Computed values

When Cd (P63/mmc) is measured, the C33 is 51 GPa (hexagonal, single crystal, 298 K, adiabatic), the C44 is 18.5 GPa (hexagonal, single crystal, 293 K, isothermal) and the C66 is 36.5 GPa (hexagonal, single crystal). vdW-DF3-opt2 predicts that hcp Cd [P6$_{3}$/mmc] has an elastic stiffness coefficient c$_{33}$ of 48.2 GPa, an elastic stiffness coefficient c$_{44}$ of 13.6 GPa and an elastic stiffness coefficient c$_{66}$ of 28.8 GPa.

Experiment gives CaMoO4 (I41/a) a C33 of 126.5 GPa (tetragonal, single crystal, 298 K), a C44 of 36.9 GPa (single crystal, 293 K) and a C66 of 46.1 GPa (single crystal, 293 K). rev-vdW-DF2 predicts that scheelite-type CaMoO$_{4}$ [I4$_{1}$/a] has an elastic stiffness coefficient c$_{33}$ of 126 GPa, an elastic stiffness coefficient c$_{44}$ of 35.0 GPa and an elastic stiffness coefficient c$_{66}$ of 43.3 GPa.

HSEsol predicts that half-Heusler TiCoSb has an elastic stiffness coefficient c$_{33}$ of 324 GPa, an elastic stiffness coefficient c$_{44}$ of 81.1 GPa and an elastic stiffness coefficient c$_{66}$ of 81.1 GPa.

rev-vdW-DF2 gives Ni3V2O8 [Cmce] an elastic stiffness coefficient c$_{33}$ of 222 GPa, an elastic stiffness coefficient c$_{44}$ of 59.2 GPa and an elastic stiffness coefficient c$_{66}$ of 63.3 GPa.